Calculated properties

Crystal & Symmetry & System & Functional & Remark & Result \\
\hline
Mo (110), bare & - & reaction Mo(NMe2)4 → C8H23MoN4* + H* (by C-H scission; Mo(NMe2)4 = tetrakis(dimethylamido)molybdenum) at a full inhibitor layer of bis(dimethylamino)dimethylsilane (bound by SiMe2(NMe2)2 → SiC6H17N2* + ½ H2; 2.0 per nm²), 1.54 nm² cell & r2SCAN+rVV10 & the inhibitors move aside, over an unknown barrier & Bader partial charge on the reacting Mo atom in the transition-state structure 0.15 e; Bader partial charge on the reacting C atom in the transition-state structure 0.37 e; Bader partial charge on the reacting H atom in the transition-state structure -0.32 e \\
one H trapped in an O vacancy in amorphous InGaZnO$_{4}$ & - & charge 0, with H bonded to Ga at 1.61 Å, Zn at 2.16 Å, In at 2.26 Å, and 2.42 Å from the nearest O & r²SCAN & a learned potential made the glass & net charge on H by Bader partitioning -0.48 e \\
wurtzite ZnO & P6$_{3}$mc, hexagonal & complex of the Zn vacancy and substitutional Cu on the Zn site, charge +1, spin 2, about C1 symmetry, nucleus: O with 3 Zn at 2.00 to 2.02 Å, 3.87 Å from the atom with the most spin & HSE06 & the ground state is unsure; sensitive to the k-mesh & isotropic ¹⁷O hyperfine constant A$_{iso}$ -13.5 MHz; b(¹⁷O) in A∥ = a + 2b -31.5 MHz; ¹⁷O nuclear quadrupole coupling e²Qq/h -13.2 MHz; EFG asymmetry parameter η 0.01; Voronoi spin population of the atom 0.852 electrons; N$_{s}$↑ − N$_{s}$↓ in the atom's PAW sphere 0.013 electrons \\
reaction Rh(C2H4)2(Cp)* + O* → Rh(cyclo[CCHCHCHCH])(C2H4)2* + OH* on Rh(211) & - & - & rev-vdW-DF2 & - & r(C···H) of the scissile bond in the transition structure 1.43 Å; forming H-O bond distance at the TS 1.33 Å; imaginary frequency of the transition state (magnitude, rigid slab) 1651 cm^-1; q$_{ads}$(TS), net Bader charge -0.98 e; zero-point energy contribution to the forward activation barrier -0.28 eV \\
methylated amorphous SiO$_{2}$ with 2.8 Si-CH$_{3}$/nm² and 1.4 OH/nm² (model of SiOCH) & - & reaction [C4H12NSi]* + Ru(dmbd)(CO)3 → [C4H12NSi]Ru(dmbd)(CO)2* + CO (Ru(dmbd)(CO)3 = tricarbonyl(2,3-dimethylbutadiene)ruthenium) at a full inhibitor layer of bis(dimethylamino)dimethylsilane (bound by SiMe2(NMe2)2 + H* → SiC4H12N* + C2H7N; 0.7 per nm²), 1.45 nm² cell & HSE06-D3(BJ)//r2SCAN+rVV10 & not checked against measurements; one patch of a glass that a learned potential made; the slab may have a lower form & reaction energy with the products still adsorbed, referenced to the separated reactants 0.62 eV; net reaction energy with reactants and products at infinite separation 0.88 eV \\
reaction IrO(MeCp)* → Ir(MeCp)* + O* on Ir(111) & - & - & optB88-vdW//rev-vdW-DF2 & the same calculation in rev-vdW-DF2 missed its lab check & energy barrier for the surface reaction from the adsorbed initial state 0.43 eV \\
single ruthenium adatom on copper (100) subjected to 1.5% in-plane biaxial compression & - & - & RPBE & the same calculation in r2SCAN+rVV10 missed its lab check on metal adatoms & E$_{b}$ of the adatom relative to the free atom (negative = bound) -3.159 eV \\
Si & Fd$\bar{3}$m, cubic & PKA on the Si sublattice, bonded to 4 Si, 144-atom cell at 0 K, kicked about 3° off [-1-1-1], 69° from pointing at a bonded neighbour, on a line that passes 2.0 Å from the Si atom 4.0 Å ahead, one trajectory after a recoil of 10.9 eV & r²SCAN & not checked against measurements & trajectory's peak potential energy above that of the defect-free crystal 9.67 eV \\
bixbyite In$_{2}$O$_{3}$ & - & complex of an interstitial H atom and the O vacancy, net spin 1 μB at charge +2 and 0 μB at charge +1, in a metastable form at charge +1 & DD-r2SCAN & one charge is never the lowest (negative U); the pair isn't bound at some charges & (2+/1+) charge transition level above the VBM 2.98 eV; (2+/1+) charge transition level below the CBM 0.54 eV \\
bare (0001)-oriented ruthenium surface & - & C atom (bonded to H, O and 2 C) of intact adsorbed AlMe2(OiPr), coverage 0.99 per nm² & RPBE ΔSCF on r2SCAN+rVV10 geometries & not checked against measurements; at best metastable, as a reacted form is lower & core-level C 1s binding-energy shift (relative to C bonded to H, O and 2 C in gaseous AlMe2(OiPr), after adding the adsorbate-free surface's work function) -0.86 eV \\
bare AlN(10$\bar{1}$0) surface & - & reaction Hf(NMe2)4 → Hf(NMe2)3* + NMe2* (dissociative adsorption), 0.93 nm² cell & r2SCAN+rVV10 & - & zero-point energy correction to the reaction energy from the separated reactants to the product 0.03 eV \\
gaseous AsOI & - & name: iodooxoarsenic & PBE0-D3(BJ)//ωB97X-D3(BJ) & not checked against measurements & ionization energy without geometry relaxation 9.88 eV; ionization energy (adiabatic) 9.55 eV; adiabatic electron affinity (EA_a) 2.03 eV \\
isolated neutral Mg–Fe diatomic system & - & lowest electronic state found, relative to the separate atoms & scalar-relativistic CCSD(T) & not checked against measurements & E$_{int}$ at R = 1.8 Å 2.850 eV; E$_{int}$ at R = 2 Å 1.413 eV; E$_{int}$ at R = 2.2 Å 0.735 eV; E$_{int}$ at R = 2.4 Å 0.474 eV \\
Se-site-doped 2H-MoSe$_{2}$ (P63/mmc) with an atomic ratio P/(Se + P) of 1.56% (5.0×10²⁰ cm⁻³) & - & bulk layered crystal, periodic array of neutral dopants, at the undoped r2SCAN+rVV10 lattice, no spin-orbit coupling & LAK on r2SCAN+rVV10 geometries & not checked against measurements; the sampled k-points may miss some valleys & valence band maximum relative to the Fermi level 0.185 eV; E$_{C}$ − E$_{F}$ 1.184 eV \\
ScCuGe & P$\bar{6}$2m, hexagonal & r2SCAN structure & r²SCAN & - & specific Sharvin conductance, (0001) plane 0.182 ×10¹⁵ S/m²; specific Sharvin conductance, (10$\bar{1}$0) plane 0.102 ×10¹⁵ S/m²; specific Sharvin conductance, (11$\bar{2}$0) plane 0.0986 ×10¹⁵ S/m²; specific Sharvin conductance, (10$\bar{1}$1) plane 0.163 ×10¹⁵ S/m² \\
P21/c monoclinic phase of ZrO$_{2}$ with Sr dopants at 6.25% of cation sites and charge-neutralizing O vacancies at 3.12% of sites & - & clamped to the polar phase's (111) plane at +2% biaxial strain, in its own lowest orientation, one quasi-random Zr30Sr2O62 cell & r²SCAN & not checked against measurements & shortest cell edge in the pseudocubic setting 5.041 Å; median of the three pseudocubic lattice parameters 5.198 Å; longest pseudocubic lattice parameter 5.349 Å \\
gas-phase proton-transfer reaction Zn(C$_{2}$H$_{5}$)$_{2}$ + HCl → Zn(C$_{2}$H$_{5}$)Cl + C$_{2}$H$_{6}$ & - & - & PW6B95-D3(BJ)//ωB97X-D3(BJ) & - & enthalpy change of the reaction at 298 K -175.9 kJ/mol \\
In-Ga-Zn oxide (amorphous, 2:3:1 metal atomic ratio) & - & O atom (bonded to 2 In, 1 Ga and 1 Zn; 3.82 Å from the defect) at an O vacancy holding one H (charge +1; as H on metal; the missing O was bonded to 1 In and 2 Ga; nearest metals Ga at 1.8 Å, In at 2.2 Å, Ga at 2.9 Å, Ga at 3.4 Å and Ga at 3.6 Å) & r²SCAN & such values missed their lab check; a learned potential made the glass; includes a lasting rearrangement of the glass & ¹⁷O QCC (C_Q) 1.70 MHz; EFG asymmetry parameter η 0.51 \\
the reaction NO* → N* + O* on Si-terminated CoSi2(111) & - & - & rev-vdW-DF2 & this method missed its lab check & energy barrier for the surface reaction from the adsorbed initial state 0.51 eV \\
Cs atom inserted into amorphous Al$_{2}$O$_{3}$ & - & charge +1, mean over cells & r²SCAN & a learned potential made the glass & Bader charge of cesium (Cs) at the beginning of the diffusion hop 0.82 e; M$_{tot}$ at the migration IS 0 Bohr magnetons; first-neighbor distance of Cs at the starting point of the migration path 2.69 Å; deformation energy of the glass, initial site of the hop 0.83 eV \\
near-interfacial V_O defect with one N atom added, a-SiO$_{2}$ on a-InGaZnO$_{4}$ & - & 0.7 Å into the amorphous InGaZnO4 from interface 2 & HSE06 & one site in one model; its depth differs with its charge & net spin moment of the cell at charge +3 0.00 Bohr magnetons; length of the shortest bond formed by the N atom, with O, charge state +3 1.203 Å; IAO charge of the N atom, charge state +3 -0.08 e \\
Mg$_{2}$Ga & P$\bar{6}$2c, hexagonal & r2SCAN structure & PBEsol + Boltzmann transport with a constant relaxation time & the same calculation in r2SCAN missed its lab check on Hall coefficients for a constant mean free path & ordinary low-field Hall coefficient R$_{H}$ for B ∥ a at 295 K (negative for electrons) 1.43 ×10⁻¹⁰ m³/C; R$_{H}$ (ordinary, B → 0, B ∥ c, T = 295 K, negative if electron-like) 1.74 ×10⁻¹⁰ m³/C; directionally averaged low-field Hall coefficient R$_{0}$ at T = 295 K 1.54 ×10⁻¹⁰ m³/C \\
Ca-substituted Pbca ZrO$_{2}$ (antipolar orthorhombic), Ca/(all cations) = 6.25%, compensating O vacancy site fraction = 3.12% & - & stress-free, one quasi-random Zr30Ca2O62 cell & PBEsol & not checked against measurements & shortest cell edge in the pseudocubic setting 5.023 Å; median of the three pseudocubic lattice parameters 5.111 Å; longest pseudocubic lattice parameter 5.262 Å \\
unpassivated germanium (100) in the p(2×2) tilted-dimer structure & - & Cl atom (bonded to Ge of the surface) of reacted ClF3 (split into Cl (on Ge) and 3 × F (on Ge)), coverage 0.78 per nm² & r2SCAN on r2SCAN+rVV10 geometries & other products may be lower & initial-state Bader charge of Cl (no core hole) -0.53 e; final-state partial charge on Cl from Bader analysis, including the charge of the core hole 0.10 e; increase in the adsorbate's Bader electron population with the core hole (an overestimate of the charge transfer) 0.35 \\